* F diffusing outward at the Si-terminated (111) surface of TiSi2 in the C54 structure, axes a < b < c, the most weakly bound atom of an adsorbed layer of 10.3 F atoms/nm² (7 per cell), with the others left on the surface, from its most stable site up to 2.15 Å deep to that on the surface: rev-vdW-DF2 + harmonic transition-state theory (remark: not checked against measurements; the clean surface is partly reconstructed; the layer reconstructs the surface, and other reconstructions may be lower; a whole plane shifted sideways, so it may depend on the slab's size; the saddle leads to a state with a displaced host atom) decimal logarithm of the rate constant k in reciprocal seconds at 200 °C 8.9, decimal logarithm of the rate constant k in reciprocal seconds at 300 °C 9.6, decimal logarithm of the rate constant k in reciprocal seconds at 400 °C 10.1
* gas-phase reaction Ga(EtCp)3 → Ga(EtCp)2 + EtCp: a collision-limit estimate on ωB97M(2)//PBE0-D3(BJ) (remark: not checked against measurements) log10 of the upper limit to the high-pressure-limit rate constant (s⁻¹) at 200 °C -7.7, log10 of the upper limit to the high-pressure-limit rate constant (s⁻¹) at 300 °C -2.5, log10 of the upper limit to the high-pressure-limit rate constant (s⁻¹) at 400 °C 1.1
* hydroxylated monoclinic HfO2(-111), with 2.3 terminal OH, 2.3 bridging OH and 2.3 H2O per nm², C atom (in CHO2; bonded to H and 2 O) of reacted HCOOH (split into CHO2 (on Hf) and H (on O)), coverage 0.76 per nm²: r2SCAN on r2SCAN+rVV10 geometries (remark: other products may be lower; less sure, as electrons probably drifted into a level that the hole pulls down) Bader atomic charge q(C) in the core-hole final state, hole charge counted 0.52 e, Bader electrons gained by the adsorbate upon core-hole creation (overestimates the charge transfer) 0.28
* B-ditantalum pentoxide, Sn at the Ta position (Sn_Ta): DFT-r2SCAN nearest-neighbour Sn–O distance, charge state 0 2.00 Å, Δr(Sn) from the lattice site, q = 0 0.16 Å
* dipalladium silicide (space group P-62m, hexagonal), antisite mixing between the sublattices, long-range order parameter 0.50, where 1 is ordered and 0 random: DFT-PBEsol (remark: the lattice partly rebuilt itself on relaxing; a cell changed shape, which a film might not allow) DOS at E_F 0.33 states/(eV atom), per-atom energy increase over the pristine crystal 0.208 eV/atom
* electron-induced fragmentation of gas-phase WCl into Cl⁺, a neutral tungsten atom and 2 outgoing electrons: B2GP-PLYP-D3(BJ)//ωB97X-D3(BJ) (remark: not checked against measurements; a ground state's spin is unsure) reaction threshold energy from thermochemistry at 0 K 17.21 eV
* 4H-carborundum (space group P63mc, hexagonal), Ca at the C position (Ca_C), on the 2b site with 4 Si neighbours at a mean 1.88 Å: DD-RSH-CAM nearest-neighbour Ca–Si distance, charge state +4 2.41 Å, Δr(Ca) from the lattice site, q = +4 1.09 Å, nearest-neighbour Ca–Si distance, charge state +3 2.41 Å, Δr(Ca) from the lattice site, q = +3 0.99 Å, nearest-neighbour Ca–Si distance, charge state +2 2.40 Å, Δr(Ca) from the lattice site, q = +2 0.99 Å
* HCHO(ads) on the mixed Sc–Si termination of ScSi(010) (unit cell edges c < a < b): detailed balance with unit sticking on RPBE//rev-vdW-DF2 (remark: the same calculation in rev-vdW-DF2 missed its lab check on binding energies) log10(k_des/s⁻¹) at 200 °C 0.1, log10(k_des/s⁻¹) at 300 °C 2.9, log10(k_des/s⁻¹) at 400 °C 4.9
* niobium subnitride (space group P-31m, trigonal), Ag in an interstitial position (Ag_i): optB86b-vdW on r2SCAN geometries (remark: not checked against measurements) dissolution energy of Ag, referenced to bulk Ag 6.58 eV
* atomic Cl adsorbed on β-Si3N4(10-10) with 4.5 NH2 and 4.5 NH per nm², coverage 0.76 per nm²: r2SCAN+rVV10 shortest donor-H-to-acceptor distance in N-H···Cl hydrogen bonds from the surface 2.13 Å
* initially clean AlN(10-10) with 4.3 adsorbed HBr molecules per nm², reaction HBr(g) → HBr(surface, split or whole), 0.93 nm² cell: r2SCAN+rVV10 (remark: not checked against measurements) mean energy of reaction for building up this coverage from zero -3.59 eV, mean reaction energy between 3.2 nm⁻² and this coverage -3.61 eV
* gas-phase electron-impact dissociative ionization e + PdOBr → PdO⁺ + Br + 2e: CCSD(T)//ωB97X-D3(BJ) (remark: not checked against measurements) reaction threshold energy from thermochemistry at 0 K 11.42 eV
* amorphous SiO2 with 4.1 OH per nm², Si atom (in H8NSi3; bonded to 2 H and N, and to O of the surface) of the adsorbed product of the step O-H* + SiH3(NSi2H6) → O-SiH2(NSi2H6)* + H2, coverage 0.69 per nm²: r2SCAN ΔSCF on r2SCAN+rVV10 geometries (remark: its lab check passed, but had no case like this; one small patch, and a learned potential made the glass; the surface is metastable, as it has a lower form; the product may have lower forms) silicon 2p3/2 ionisation energy referred to the adsorbate-free surface's vacuum level after calibration against a single measured line 107.50 eV, ΔE_B(Si 2p3/2) relative to the substrate line -1.36 eV, initial-state component of the Si 2p3/2 binding energy shift with respect to the substrate line -1.29 eV, final-state component of the Si 2p3/2 CLS (referenced to the substrate line) -0.07 eV
* short-circuited TiN(111)/Pca2_1-HfO2(001)/TiN(111) heterostructure with each electrode terminated by its Ti plane, 8 cation planes thick, rock-salt TiN strained to fit the film, abrupt single-domain model, polarization counted from cubic fluorite: r2SCAN+rVV10 (remark: not checked against measurements) film-center-to-bulk ratio of out-of-plane polarization 101 %
* amorphous oxide with a metal composition of In:Ga:Zn = 3:1:1, O atom (bonded to 4 In at 2.12 to 2.29 Å), defect-free, quenched sample 3: HSE06 on r2SCAN geometries (remark: such values missed their lab check; a learned potential made the glass) oxygen-17 quadrupolar coupling C_Q 3.02 MHz
* lone Ru adatom on an octahedrally coordinated (1T) HfS2 monolayer: transition-state theory on rev-vdW-DF2 with r2SCAN+rVV10's prefactor (remark: the same calculation in r2SCAN+rVV10 missed its lab check on barriers) rate constant k_hop(25 °C) per path, easiest direction 5.8e-11 s⁻¹, rate constant k_hop(100 °C) per path, easiest direction 2.3e-06 s⁻¹, rate constant k_hop(250 °C) per path, easiest direction 0.40 s⁻¹, rate constant k_hop(400 °C) per path, easiest direction 320 s⁻¹
* amorphous oxide with a metal composition of In:Ga:Zn = 1:1:4, O atom (bonded to 1 In, 1 Ga and 2 Zn; 3.66 Å from the defect) at interstitial H (charge -1; as a hydroxyl; nearest metals Zn at 2.4 Å, Zn at 2.5 Å, Ga at 2.5 Å, Ga at 2.8 Å and In at 3.2 Å): LAK on r2SCAN geometries (remark: such values missed their lab check; a learned potential made the glass; it may ionize in a larger cell; metals trap two of the electrons, and in HSE06 such forms are almost never as stable as charge +1; includes a lasting rearrangement of the glass; the sign means little, as η is near 1) oxygen-17 quadrupolar coupling C_Q -2.42 MHz
* amorphous InGaZnO4 (cooled at 270 K/ps), O atom (bonded to 3 In and 1 Ga; 3.12 Å from the defect) at interstitial H (charge -1; as a hydroxyl; nearest metals Zn at 2.6 Å, In at 2.7 Å, In at 2.7 Å, In at 2.7 Å and In at 2.9 Å): LAK on r2SCAN geometries (remark: such values missed their lab check; a learned potential made the glass; it may ionize in a larger cell; metals trap two of the electrons, and in HSE06 such forms are almost never as stable as charge +1) oxygen-17 quadrupolar coupling C_Q 2.74 MHz
* Pca2₁ HfO2 with 3.12% Ca on cation sites, compensated by vacancies on 1.56% of O sites, (111) film at +2% biaxial strain, one quasi-random Hf31CaO63 cell, uniform polarization reversal with the polar and spacer layers swapping roles: r2SCAN+rVV10 (remark: another path to the same state is lower) V‡ per cation site 35.47 Å³, computed band gap (at the transition state) 4.29 eV
* α-aluminum(III) oxide, defect pair of N at the O position and N at the O position (N_O–N_O), charge +2, spin 1, about C1 symmetry: PBEsol on HSE06 geometries total net spin on aluminum atoms 0.21 electrons, total net spin on nitrogen atoms 1.50 electrons, total net spin on oxygen atoms 0.30 electrons
* an SnS-type monolayer of SnS, at +4% strain along the armchair axis with the other axis held, relaxed from a polar start: r2SCAN+rVV10 (remark: not checked against measurements) valence band maximum at the Γ point with respect to the top-surface vacuum level -5.067 eV, energy of the conduction band bottom at 0.80 of the Γ-to-Y line with the top-side vacuum level set to zero -3.151 eV
* polar orthorhombic (Pca21) ZrO2 with Ge on 6.25% of the cation sites and uncompensated vacancies on 3.12% of the O sites, stress-free, one quasi-random Zr30Ge2O62 cell: HSE06 on r2SCAN+rVV10 geometries (remark: not checked against measurements) computed band gap (counting any defect levels) 3.61 eV
* free-standing (001) slab of monoclinic (P21/c) Hf0.5Zr0.5O2 with 2 cation layers, Hf and Zr in alternate planes, in-plane lattice relaxed, with areas as cut, bare: r2SCAN+rVV10 (remark: not checked against measurements; the film left that phase as it relaxed, and what it became depends on the search; the k-mesh can miss a band edge) energy from the valence band maximum to the vacuum level (average of both surfaces) 8.65 eV, electron affinity χ (two-surface average) 3.34 eV, computed band gap (counting any surface states) 5.31 eV
* zirconium-alloyed rutile TiO2 containing 4 Zr in place of Ti per 8 formula units, one quasi-random cell, stress-free, space group Cm, the ideal rutile cell's axes a ≤ b: DFT (LDA) (remark: the same calculation in r2SCAN+rVV10 missed its lab check; the cell is polar, so this may be a frozen ferroelectric's response; undoped rutile TiO2 comes out much too soft) soft-mode frequency ω_s in the a direction 47 cm⁻¹, polar soft-mode frequency ω_SM along b 47 cm⁻¹, frequency of the c-polarised soft phonon 80 cm⁻¹, soft-mode dielectric strength normalised to the sum over all polar phonons (E ∥ a) 0.54, soft-mode fraction of the ionic dielectric tensor component ε_ion,bb 0.54, soft-mode share of the c-axis lattice permittivity 0.37
* gaseous SiMe2(OtBu), name: (tert-butoxo)dimethylsilicon: ωB97X-D3(BJ) silicon–carbon distance (centre to ligand) 1.872 Å, internuclear separation R(Si–O) 1.654 Å, angle C-Si-C 109 °, smallest ∠(C–Si–O) 105 °, largest angle subtended at Si by C and O 112 °
* moly disilicide (space group I4/mmm, tetragonal), antisite mixing between the sublattices, long-range order parameter 0.76, where 1 is ordered and 0 random: r2SCAN on PBEsol geometries (remark: run without spin, though such a defect may be magnetic) DOS at E_F 0.26 states/(eV atom), per-atom energy increase over the pristine crystal 0.310 eV/atom
* F⁻ + MnO2⁺ ion-pair channel of gas-phase MnO2F under electron impact: r2SCAN-D4//ωB97X-D3(BJ) (remark: not checked against measurements; the double hybrid and the other functionals disagree; a ground state's spin is unsure) reaction threshold energy from thermochemistry at 0 K 11.49 eV
* the reaction (Cp)* + O* → cyclo[CCHCHCHCH]* + OH* on Mo(321): harmonic transition-state theory on RPBE//rev-vdW-DF2 200 °C forward rate constant per site at unit coverages, log10(k/s⁻¹) 2.3, 300 °C forward rate constant per site at unit coverages, log10(k/s⁻¹) 4.1, 400 °C forward rate constant per site at unit coverages, log10(k/s⁻¹) 5.4, 300 °C reverse rate constant per site at unit coverages, log10(k/s⁻¹) 7.5
* Mo(110)/amorphous SiO2/Mo(110) with an excess of 1.8 O atoms nm⁻², O atom (bonded to 1 Si at 1.66 Å and 2 Mo at 2.11 to 2.29 Å; 1.7 Å into the amorphous SiO2 from the electrode's outer plane) in a stack: PBEsol ΔSCF on r2SCAN geometries (remark: atoms' shifts narrowly missed their lab check; one small model of the interface; the stack has a lower, rebuilt form; the oxide's binding energies are probably too high) O 1s binding energy relative to the Fermi level, calibrated to one measured line 530.68 eV
* Al0.25Ga0.75N/SiO2 heterostructure formed on the polar surfaces of Al0.25Ga0.75N, model's only N atom bonded to two Al, one Ga and one H in the Al0.25Ga0.75N in a stack: PBEsol on HSE06 geometries (remark: atoms' shifts narrowly missed their lab check; one small model of the interface) initial-state N 1s binding-energy shift (relative to the mean line inside the Al0.25Ga0.75N) -0.12 eV
* rutile titanium(IV) oxide, H in an interstitial position (H_i), charge 0, spin 1/2, about C1 symmetry, nucleus: Ti with 6 O at 1.90 to 2.01 Å, 3.56 Å from the atom with the most spin: r2SCAN on HSE06 geometries (remark: not checked against measurements) C_Q(⁴⁷Ti) -15.1 MHz
* amorphous Si28B6P4O75 (BPSG, 3 B : 2 P : 14 Si), one Cl2 molecule, at one cell's bottleneck, in a ring of 8 Si, 1 P and 9 O atoms, centred 2.29 Å from the nearest atom of the undisturbed glass, closest contact Cl to O 2.68 Å: transition-state theory on r2SCAN+rVV10 (remark: not checked against measurements; the glass is a bond-switching model; bonds of the glass change; a lower path may be missing; uncertain by an order of magnitude or more; a real film may be far more permeable) decadic logarithm of the gas permeability coefficient in mol·m⁻¹·s⁻¹·Pa⁻¹ for that cell at infinite dilution and 200 °C -37.9, decadic logarithm of the gas permeability coefficient in mol·m⁻¹·s⁻¹·Pa⁻¹ for that cell at infinite dilution and 400 °C -31.4, decadic logarithm of the gas permeability coefficient in mol·m⁻¹·s⁻¹·Pa⁻¹ for that cell at infinite dilution and 900 °C -24.8